DFT results

rev-vdW-DF2 predicts that GeSb$_{2}$Se$_{2}$Te$_{2}$ (R3m) has a lattice parameter a of 4.152 Å, a c-axis length of 40.05 Å, a calculated density of 6.075 g/cm³, a mean NN distance of 2.904 Å and an average interlayer spacing of 13.35 Å.

DFT (r2SCAN) predicts that germanium replacing silicon (next to 2 Co and 2 Ni) in Co$_{3}$NiSi$_{8}$ (Cmmm) (12.5% Ge doping) has a near-Fermi-level density of states (DOS, window half-width ≈ 0.4 eV) of 0.258 states/eV per atom.

DFT (PBEsol) gives MgScGe$_{2}$ (Amm2) a near-Fermi-level density of states (DOS, window half-width ≈ 0.2 eV) of 0.453 states/eV per atom and a mean Fermi speed of 4.372 10⁵ m/s.

DFT (PBE) predicts that the (110) facet of ZnPb (Pm$\bar{3}$m) (7.8 Å thick) has a near-Fermi-level density of states (DOS, window half-width ≈ 0.2 eV) of 0.526 states/eV per atom.

DFT (LDA) predicts that the (101) surface of AlCu (P4/mmm) (10.7 Å film) has a vacuum work function of 4.66 eV.

SevenNet-l3i5 (machine-learned potential) predicts that the (001) facet of yttrium orthoniobate (P2/c) (7.9 Å thick) has a specific surface energy of 0.78 J/m2.

DFT (PBEsol) gives tin replacing antimony in LiCaSb (P4/nmm) (ε$_{biaxial}$ = +1%, strain plane (001) in the ordered-cell basis, doping level 1/8) a substitution energy E$_{sub}$ of 1.33 eV.

optB88-vdW predicts that Bi substituting for Se in a sheet of TiSSe (1 in 12) (remark: doubtful) has a vacuum work function of 5.22 eV.

DFT (PBEsol) predicts that the (11$\bar{2}$0) facet of Nb$_{2}$CN (R$\bar{3}$m) (6.3 Å thick) has a vacuum work function of 3.87 eV.

Stillinger-Weber (force field) predicts that Cd$_{2}$HgZn$_{2}$Se$_{3}$S$_{2}$ (Cm) has a bulk modulus of 66 GPa.

DFT (PBEsol) predicts that the (10$\bar{1}$0) facet of PtAu (R$\bar{3}$m) (4.9 Å thick) has a mean NN distance of 2.649 Å, a geometric slab thickness excluding atomic radii of 3.305 Å and a separation of the closest pair of atoms of 2.614 Å.

Measurements on the (110) surface of GaAs (F-43m) find a surface energy of 0.86 J/m² (zinc-blende, (110) face). DFT (PBE) predicts that the (110) facet of zinc-blende gallium monoarsenide (F$\bar{4}$3m) (8.1 Å thick) has a specific surface energy of 0.56 J/m2.

r2SCAN+D3(BJ) gives iodine replacing sulfur (site 1 of 3) in ordered PtS$_{0.75}$Se$_{1.25}$ (P3m1) (substituted fraction x = 1/9) a near-Fermi-level density of states (DOS, window half-width ≈ 0.4 eV) of 0.240 states/eV per atom.

PBE+D3(BJ) predicts that the (11$\bar{2}$0) facet of MgCdZn$_{2}$S$_{4}$ (P3m1) (7.8 Å thick) has a valence band maximum below the vacuum level of 6.18 eV.

PET-OMAD-S (machine-learned potential) gives the (100) facet of WGeSi (I4mm) (8.2 Å thick) a specific surface energy of 2.43 J/m2.

DFT (PBE) predicts that ordered PdGe$_{0.125}$Si$_{0.875}$ (Pm) (remark: doubtful: it includes the strain energy of another functional's geometry) has a formation energy per atom of -0.47 eV per atom.